Within DFT (r2SCAN), Sm$_{3}$CuSiS$_{7}$ (P6$_{3}$, No. 173) (remark: without LO-TO splitting) is found to have an ω$_{max}$(Γ) of 557 cm⁻¹.
CaLaAgTe$_{3}$ (P2$_{1}$/m, No. 11) was studied in r2SCAN+rVV10 (remark: without LO-TO splitting), where its ω$_{max}$(Γ) equals 195 cm⁻¹.
Within r2SCAN+U+rVV10, O1-nickel dioxide (remark: without LO-TO splitting) is found to have an ω$_{max}$(Γ) of 692 cm⁻¹.
Within DFT (r2SCAN), PbSb2O6-type calcium metaantimonate (remark: without LO-TO splitting) is found to have an ω$_{max}$(Γ) of 665 cm⁻¹.